With r²SCAN+rVV10, we obtain for a slab model of the orthorhombic Pca21 ZrO₂ (011) surface (free-standing, 8 cation layers) (c as the polar axis, biaxial strain of +3%, OH⁻/H⁺ adsorbed on the positive/negative polar surfaces, 1 each per 40 Å²) (remark: not checked against measurements) a layer-averaged bond length for cation layer 1 (layer 1 at the positive polar face) of 2.102 Å, a layer-averaged bond length for cation layer 2 (layer 1 at the positive polar face) of 2.166 Å, a layer-averaged bond length for cation layer 3 (layer 1 at the positive polar face) of 2.163 Å, a layer-averaged bond length for cation layer 4 (layer 1 at the positive polar face) of 2.156 Å, a layer-averaged bond length for cation layer 5 (layer 1 at the positive polar face) of 2.151 Å and a layer-averaged bond length for cation layer 6 (layer 1 at the positive polar face) of 2.150 Å.

With rev-vdW-DF2, we obtain for the SiH₃CH₃* → CH₃* + SiH₃* step on the Si-terminated ZrSi₂(021) slab (bulk axes ordered c < a < b) (remark: this method missed its lab check) an activation energy from the adsorbed reactant of 1.01 eV and an apparent activation energy relative to the gas-phase reactant of 0.54 eV.

Calculations on anatase TiO2 with 1 Al for Ti and 1 Ta for Ti in 8 formula units (lowest arrangement found, stress-free, space group P-42m, the ideal anatase cell's axes a ≤ b, single domain at 0 K and fixed strain) with PBEsol (remark: the same calculation in r2SCAN+rVV10 missed its lab check) yield a b-axis large-signal dielectric constant κ for a ±1 MV/cm field swing of 46.7, a field-induced polarization along b at 1 MV/cm of 4.05 μC/cm² and a dielectric energy density at an applied field of 1 MV/cm in the b direction of 2.01 J/cm³.

With PBEsol, we obtain for O on N's site in a stack of amorphous ZrO₂ between TiN(001) electrodes with 5.2 more O per nm² (4.3 Å deep in the electrode from interface 1, site with 6 Ti nearest neighbours, areal density 8.6×10¹³ cm⁻²) (remark: one site in one model; not checked against measurements) an E_form (E_F = electrode Fermi level, μ referenced to molecular O₂ and N₂) of -1.44 eV.